Crystal, Space group, Case, Functional, Remark, Calculated minimum vertical band gap [eV]
cubic AlCoMnTa, "F4̄3m, no. 216", -0.75% [110] uniaxial strain, PW91, doubtful: the gap is so narrow that the bands may be crossed or inverted, 0.121
WMoO6, P4cc, -1% biaxial strain in the (100) plane, PBE0@PBE, -, 3.082